First-principles data

HSE06 run on interstitial H near the interface of SiO2 on relaxed Si0.25Ge0.75(001), 2.8 Å into the amorphous SiO2 from interface 2, bonded to 1 Ge at charge +1, bonded to 1 H at charge -1 (remark: one site in one model; the defect moves or rebonds away from this site; this method missed its lab check) finished: vertical level above valence band of Si0.25Ge0.75 (charge 0 to -1) = 0.77 eV, relaxation energy after the vertical transition (charge 0 to -1) = 0.51 eV, vertical level above valence band of Si0.25Ge0.75 (charge -1 to 0) = -0.19 eV, relaxation energy after the vertical transition (charge -1 to 0) = 0.45 eV, mass-weighted displacement ΔQ between the charge states (0/-1) = 4.4 amu^½ Å